Computed values

Task: estimate the PBEsol on rescaled r²SCAN geometries result for (100) cleavage through a layer of substitutional Cr on Mo sites in cubic Mo [Im-3m] (chromium sheet concentration 2.52/nm², equivalent to 1 in every 4 primitive planar cells, neutral supercell, split at an interlayer distance of 1.58 Å) (remark: not checked against measurements; may be of another magnetic state).
Answer: rigid ΔW_sep per Cr atom (doped minus pure crystal) -0.50 eV, maximum traction under rigid separation (estimated at the r2SCAN peak-traction opening) 42.1 GPa and estimated change in peak cohesive stress (σ_max − σ_max,pure)/σ_max,pure at the r2SCAN peak-traction opening -0.2 %